Compound	Symmetry	System	Theory	Remark	Result
ordered Hf0.5Ti0.5Cl3	#225	-	WC	-	net magnetic moment μ 0.25 μB per atom
silver(II) hexafluoroantimonate (AgSb2F12)	#2	-0.8% biaxial strain in the (001) plane	rVV10	-	calculated energy gap 0.00 eV
CuCo3Mo3	#160	-	DFT-r2SCAN	-	average DOS within approximately ±0.2 eV of the Fermi level 0.801 states/eV per atom; spin polarization near E_F -24.23 %; maximum site-projected spin moment 1.722 μB
TaW2S4Te2	#156	-	rev-vdW-DF2	-	average DOS within approximately ±0.2 eV of the Fermi level 0.334 states/eV per atom
Tl3AgAu2Ca3	#189	-1.5% biaxial strain in the (0001) plane	DFT-r2SCAN	-	cell length a 8.014 Å; c 3.921 Å; mass density 9.404 g/cm^3; average nearest-neighbor distance ⟨d_NN⟩ 2.994 Å; min. Ca–1NN distance 3.129 Å; largest Ca–ligand distance in the first coordination shell 3.921 Å
AuPd2V	#166	-	SevenNet-0 (machine-learned potential)	-	frequency of the lowest Γ-point optical mode (negative values denote imaginary frequencies) 46.08 cm⁻¹
InMn2W	#123	-	DFT-PBEsol	-	net magnetic moment μ 0.20 μB per atom
Ag4Au3	#139	-	HSE12s	-	average volume per atom 17.9 Å³ per atom
K2PbAs2	Ibam	-	DFT-PBEsol	-	Debye temperature derived from elastic moduli 111.3 K
C7H9N	#15	-	HSE06+D3	-	b-axis length 6.209 Å; mass density 1.170 g/cm^3; average nearest-neighbor distance ⟨d_NN⟩ 1.139 Å; angle β between the conventional lattice vectors a and c 129.4 °; min. N–1NN distance 1.330 Å; largest N–ligand distance in the first coordination shell 1.330 Å
InNiY	#189	+3% biaxial strain in the (10-10) plane	DFT-PBEsol	doubtful	E(ε) − E(0) 13.39 meV atom⁻¹
NbSnVS6	#8	-	MS-B86bl	doubtful: it includes the strain energy of another functional's geometry	formation enthalpy -0.55 eV atom⁻¹
Hf4MnPd3	P4/mmm	-	DFT-r2SCAN	-	C33 222.0 GPa; C44 46.95 GPa; isotropic Poisson ratio (VRH) 0.380; longitudinal sound speed in the polycrystalline material 4.126 km/s; transverse acoustic velocity v_T in polycrystalline form 1.813 km/s; Debye temperature derived from elastic moduli 235.1 K
Pd3NbGe2	#194	-	DFT (LDA)	-	average DOS within approximately ±0.4 eV of the Fermi level 0.710 states/eV per atom
Fe2RuCa3O9	#123	-	DFT-HSE06	-	maximum site-projected spin moment 3.773 μB
Ge5Te6	#166	-	rev-vdW-DF2	-	formation enthalpy -0.08 eV atom⁻¹